Simulation summary

| crystal | symmetry | theory | result |
|---|---|---|---|
| AgBrF3 | P1, no. 1 | HSE06 | theoretical lowest direct bandgap 1.82 eV |
| As8Au3O10Y10 | I4, no. 79 | r2SCAN | volume 18 Å^3/atom |
| PbBi2Nb2O9 (lead bismuth niobate) | Cmc21, no. 36 | r2SCAN+SOC | SOC-induced valence-band spin splitting 0.00 meV; conduction band spin-splitting energy 62 meV; conduction-band spin-splitting constant α 0.46 eV Å |
| F6Fr2InRb | Fm-3m, no. 225 | r2SCAN | average QTAIM charge of Fr 0.94 e; average QTAIM charge of Rb 0.90 e; average QTAIM charge of In 2.17 e; average QTAIM charge of F -0.82 e |